Simulation summary

Calculations on SiHF₃(ads) → SiHF₂(ads) + F(ads) on Si-terminated NiSi₂(111) with rev-vdW-DF2 yield a dTS(Si-F), breaking bond of 1.81 Å, an imaginary frequency of the transition state (magnitude, rigid slab) of 158 1/cm, a net atomic Bader charges summed over the adsorbate in the transition state of -0.42 e and a ZPE correction to Ea,fwd of -0.05 eV.